Calculated properties

| Formula | System | Functional | Remark | Smallest-magnitude principal value of the ⁶⁹Ga hyperfine tensor [MHz] | Middle principal value of A(⁶⁹Ga) by magnitude [MHz] | Principal value of A(⁶⁹Ga) with the greatest magnitude [MHz] |
|---|---|---|---|---|---|---|
| corundum (aluminum(III) oxide) | hydrogen-gallium pair (H_i–Ga_Al), charge 0, spin 1/2, about C3 symmetry, nucleus: Ga with 1 H at 1.86 Å and 6 O at 1.93 to 2.05 Å, part of the defect, 1.86 Å from the atom with the most spin | HSE06 hybrid DFT | this charge is never the stable one; the isotropic part lacks core polarization | -89.8 | -128 | -128 |